Calculated properties

Compound & System & Method & on-site force constant of Pd along the softest direction [eV/Å²] & Intermediate principal value of the onsite force-constant tensor Φ$_{ii}$ of the palladium atom [eV/Å²] & on-site spring constant k$_{max}$ of palladium in the direction of greatest stiffness [eV/Å²] \\
\hline
wurtzite ZnO & Pd$_{\mathrm{Zn}}$ center, q = +1, spin state 2S = 3 & HSE06 & 11.6 & 13.3 & 13.3 \\